1. amorphous Al2O3 with 7.2 OH per nm², reaction CHO2* + H* → HCOOH at a full inhibitor layer of HCOOH (bound by HCOOH + OH* → CHO2* + H2O; 4.5 per nm²), 1.11 nm² cell: ωB97M-V//r2SCAN+rVV10 (remark: r2SCAN+rVV10 missed its lab check on layers' densities and losses; one patch of a glass that a learned potential made; other bonds change too; the slab has a lower form) activation energy (E$_{act}$) 1.17 eV, ΔE$_r$ (products adsorbed on the surface) 0.97 eV, overall reaction energy to the desorbed, non-interacting products 1.50 eV, energy required to desorb the gaseous product 0.53 eV
2. clean Si(001)-(2×1) surface with As as the topmost atomic layer, reaction Sb (adatom) + As (top layer) → Sb (top layer) + As (adatom) (an adatom's exchange into the top layer), 2.36 nm² surface cell: r2SCAN+rVV10 (remark: not checked against measurements; a lower path may exist) forward reaction barrier, E$_a$,fwd 1.58 eV, reverse reaction barrier 0.32 eV
3. clean ruthenium (0001) surface, reaction HfCpCl3 → Hf(C5H5)Cl2* + Cl* (HfCpCl3 = trichloro(cyclopentadienyl)hafnium), 1.01 nm² supercell: rev-vdW-DF2//r2SCAN+rVV10 (remark: r2SCAN+rVV10 missed its lab check on barriers; the adsorbed molecule has a nearly broken bond) reaction barrier from the adsorbed state 0.66 eV
4. α-cristobalite SiO$_2$(101) surface with a single-silanol density of 4.9 nm⁻², reaction Mg-O-H* + HfCl4 → Mg-O-HfCl3* + HCl (next cycle's ligand exchange; following O-H* + MgCp2 → O-Mg(C5H5)* + CpH and then O-Mg(C5H5)* + H2O → O-Mg(OH)* + CpH; the grafted Mg is bonded to two O and one OH of the surface), 1.63 nm² surface cell: RPBE//r2SCAN+rVV10 (remark: r2SCAN+rVV10 missed its lab check on barriers; other bonds change too; the reference surface relaxed to a lower form) energy barrier measured from the adsorbed state 0.78 eV, E$_{TS}$ − E(separated reactants) 0.21 eV, reverse barrier from the adsorbed products 0.30 eV, overall kinetic barrier for reaction and desorption (largest cumulative climb between any state and a later one) 0.78 eV
5. Si(100)-(2×1), with one H on each dimer atom, etch step (*O)(*Si)(*SiH)SiF + HF(g) → (*O)(*SiH)SiF2 + *SiH (HF breaking the Si-Si back bond; O inserted in one of its back bonds), 1.18 nm² cell: ωB97M-V//r2SCAN+rVV10 (remark: r2SCAN+rVV10 missed its lab check on barriers) energy barrier from the adsorbed state 1.79 eV, E$_{TS}$ − E$_{separated}$ reactants 1.40 eV, E$_a$,rev 2.98 eV
6. clean GaAs(111)B(2×2) slab, reaction PH3(g) → PH2* + H* (dissociative adsorption) at two atoms of one trimer (bare As and bare As), 1.66 nm² surface cell: RPBE//r2SCAN+rVV10 (remark: r2SCAN+rVV10 missed its lab check on barriers) energy barrier measured from the adsorbed state 1.59 eV, E$_{TS}$ − E(separated reactants) 1.78 eV, reverse reaction barrier 1.25 eV, max(E$_j$ − E$_i$) over all states i and later states j of the reaction path 1.78 eV
7. clean molybdenum (110) surface, reaction Ru(tmm)(CO)3 → Ru(tmm)(CO)3* (between the inhibitors; Ru(tmm)(CO)3 = tricarbonyl(trimethylenemethane)ruthenium) at a full inhibitor layer of (dimethylamino)trimethylsilane (bound by SiMe3(NMe2) → SiC5H14N* + ½ H2; 2.0 per nm²), 1.54 nm² supercell: r2SCAN+rVV10 (remark: not checked against measurements; its electronic state is in doubt; the inhibitors move aside, over an unknown barrier; the top may be a constrained point on the way into the layer) reaction barrier from the adsorbed state 0.58 eV
8. a-Si$_3$N$_4$ surface bearing 4.3 NH$_2$ groups and 4.3 NH groups per nm², reaction [C2H3O2]* + Mo(C6H6)2 → [C2H3O2]Mo(C6H6)* + C6H6 at a full inhibitor layer of acetic acid (bound by AcOH + NH2* → C2H3O2* + NH3; 4.3 per nm²), 1.16 nm² supercell: rev-vdW-DF2//r2SCAN+rVV10 (remark: not checked against measurements; from a constrained structure, not a true saddle; its edge-sharing tetrahedra may be unusually reactive; one patch of a glass that a learned potential made; the slab has a lower form; the true top may be higher) reaction barrier from the adsorbed state 0.76 eV
9. bare C54 TiSi$_2$(001) surface, reaction MoCp2H2 → MoH(C5H5)2* + H* (MoCp2H2 = bis(cyclopentadienyl)dihydridomolybdenum), 1.57 nm² supercell: optB88-vdW//r2SCAN+rVV10 (remark: r2SCAN+rVV10 missed its lab check on barriers; a higher saddle may lie on the way; the adsorbed molecule has a nearly broken bond; the slab has a lower form) reaction barrier from the adsorbed state 0.31 eV
10. Ge(001)-(2×1), bare except at the reaction site, reaction SiH2* → Si* + H2(g) (elimination from an adsorbed fragment; the group's H leaves with one of its own H atoms) bridging the two atoms of one dimer (Ge and Ge), 2.56 nm² surface cell: RPBE//r2SCAN+rVV10 (remark: not checked against measurements; a higher saddle may lie on the way; the saddle covers only part of the step) forward reaction barrier, E$_a$,fwd 1.61 eV, reverse barrier from the adsorbed products 0.62 eV
11. bare rutile TiO2(110), etch step CF3I(g) → CF3 (on 1 O and 1 Ti) + I (on 1 Ti) (CF3I breaking its C-I bond), 1.15 nm² cell: RPBE//r2SCAN+rVV10 (remark: not checked against measurements; sensitive to the slab's thickness) energy barrier from the adsorbed state 2.18 eV, E$_{TS}$ − E$_{separated}$ reactants 2.36 eV, E$_a$,rev 2.93 eV, largest cumulative energy rise between any state and a later one on the reaction pathway 2.36 eV
12. hydroxylated monoclinic HfO2(-111), with 2.3 terminal OH and 2.3 bridging OH per nm², reaction (O)2Hf(C5H5)(NMe2)* + H2O → (O)2Hf(C5H5)(OH)* + HNMe2 (co-reactant's ligand exchange; following O-H* + HfCp(NMe2)3 → O-Hf(C5H5)(NMe2)2* + HNMe2 and then O-H* + O-Hf(C5H5)(NMe2)2* → (O)2Hf(C5H5)(NMe2)* + HNMe2; the grafted Hf is bonded to three O of the surface), 1.31 nm² cell: rev-vdW-DF2//r2SCAN+rVV10 (remark: r2SCAN+rVV10 missed its lab check on barriers; the barrier may be largely the molecule's release from another site) energy barrier measured from the adsorbed state 0.86 eV, E$_{TS}$ − E(separated reactants) -0.27 eV, reverse barrier from the adsorbed products 1.41 eV, overall kinetic barrier for reaction and desorption (largest cumulative climb between any state and a later one) 1.07 eV
13. Si(110)-H surface, reaction H* + H* → H2(g) (recombinative desorption) at two top atoms that surface each other across a trough (Ge-H and Ge-H), 1.25 nm² surface cell: HSE06-D3(BJ)//r2SCAN+rVV10 (remark: r2SCAN+rVV10 missed its lab check on barriers) forward reaction barrier, E$_a$,fwd 1.85 eV, reverse barrier from the adsorbed products 0.10 eV
14. vitreous Na$_2$Si$_2$O$_5$, reaction Na-O + H2O → Na-OH + H-O of one molecule with one Na-O bond, site: one bond selected for low TS energy, length: 2.48 Å, attacked Na neighbours: 4 O, leaving O neighbours: 1 Si + 3 Na, angles to the bond at O: 96°, 120°, 121°: r2SCAN+rVV10 (remark: barely checked against measurements; a learned potential made the glass; other bonds change too; probably about 0.2 eV too low, to judge by coupled cluster on molecules; the search is unsure in glasses with a metal; leaves out any barrier to the bond's final parting) reaction barrier measured from the molecule's most stable state beside the bond 0.53 eV
15. clean GaN (10$\bar{1}$0), reaction Mg(C5H5)2(g) → MgC5H5* + C5H5* (dissociative adsorption; MgC5H5 goes to the N atom and C5H5 to the Ga atom) at two top atoms that surface each other across a trough (bare Ga and bare N), 1.32 nm² surface cell: r2SCAN+rVV10 (remark: this method missed its lab check on barriers; a higher saddle may lie on the way; a lower path may exist; crowded by its periodic images; the saddle covers only a later part of the step) activation energy relative to the initial point of the path 0.43 eV, E$_{TS}$ − E(separated reactants) -2.28 eV, reverse reaction barrier 0.18 eV
16. Cu2O(100) with 5.6 bridging OH per nm² (a model of copper's native oxide), reaction O-H* + Ru(C6H6)(chd) → O-Ru(chd)(C6H6·H)* (Ru(C6H6)(chd) = (benzene)(1,3-cyclohexadiene)ruthenium), 1.43 nm² cell: HSE06-D3(BJ)//r2SCAN+rVV10 (remark: r2SCAN+rVV10 missed its lab check on barriers; a lower path may exist) reaction barrier from the adsorbed state 2.10 eV, energy of the transition state with respect to the separated reactants 1.03 eV
17. clean tungsten (110) surface, reaction Mo(PhEt)2 → C16H19Mo* + H* (by C-H scission; Mo(PhEt)2 = bis(ethylbenzene)molybdenum) at a full inhibitor layer of 3-hexyne (bound by hexyne → C6H9* + ½ H2; 3.4 per nm²), 1.48 nm² supercell: rev-vdW-DF2//r2SCAN+rVV10 (remark: not checked against measurements) reaction barrier from the adsorbed state 2.11 eV
18. α-AlF$_3$(01$\bar{1}$2) with one extra AlF$_3$ formula unit, ligand transfer F* + Hacac → acac* + HF, which hands acac to the added Al atom (originally bonded to 5 F), 1.92 nm² surface cell: HSE06-D3(BJ)//r2SCAN+rVV10 (remark: r2SCAN+rVV10 missed its lab check on barriers; a higher saddle may lie on the way; a lower path may exist; the barrier may be largely the molecule's release from another site; the saddle may be that of another motion) energy barrier from the adsorbed state 1.81 eV, E$_{TS}$ − E$_{separated}$ reactants -0.35 eV, reverse barrier from the adsorbed products 0.98 eV, overall barrier height with desorption, max(E$_j$ − E$_i$) for state j after state i 1.81 eV
19. otherwise adsorbate-free In$_{0.5}$Ga$_{0.5}$P(110) surface, reaction CH3* + H* → CH4(g) (recombinative desorption) at two bonded surface atoms (Ga-CH3 and P-H), 1.36 nm² surface cell: rev-vdW-DF2//r2SCAN+rVV10 (remark: r2SCAN+rVV10 missed its lab check on barriers; a higher saddle may lie on the way; one random arrangement of the alloy) forward reaction barrier, E$_a$,fwd 1.68 eV, reverse barrier from the adsorbed products 1.83 eV
20. silicon-rich hydrogenated amorphous silicon nitride (SiN:H) with 13% H (modelled as Si52N56H16), reaction Si-N + NH3 → Si-NH2 + H-N of one molecule with one Si-N bond, mean over 3 typical bonds: r2SCAN+rVV10 (remark: barely checked against measurements; the glass is a bond-switching model; probably about 0.2 eV too low, to judge by coupled cluster on molecules; many such bonds gave no path; at some sites the attacked bond doesn't fully break; at some sites a higher saddle may lie on the way; at some sites it includes the molecule's move from another atom, where it may react more easily) reaction barrier measured from the molecule's most stable state beside the bond 2.70 eV
21. bare TiN(100), reaction [C6H3N3]H* + RuO4 → [C6H3N3]ORuO2(OH)* at a full inhibitor layer of benzotriazole (bound by benzotriazole → C6H4N3* + ½ H2; 5.0 per nm²), 1.78 nm² cell: r2SCAN+rVV10 (remark: not checked against measurements; from a constrained structure, not a true saddle; the adsorbed precursor is ionized, so this holds only at about one per cell; the true top may be higher) reaction barrier from the adsorbed state 0.70 eV
22. otherwise adsorbate-free AlAs(110) surface, reaction AsH3(g) + CH3* → AsH2* + CH4(g) (exchange with a surface group; the molecule's H atom bonds to the surface group's C atom, and the rest of the molecule stays on the surface) at a surface Al atom, next to an H-covered As atom, in-plane cell area 1.36 nm²: HSE06-D3(BJ)//r2SCAN+rVV10 (remark: not checked against measurements; the barrier may be largely the molecule's release from another site) energy barrier measured from the adsorbed state 1.75 eV, E$_{TS}$ − E(separated reactants) 0.62 eV, reverse barrier from the adsorbed products 1.52 eV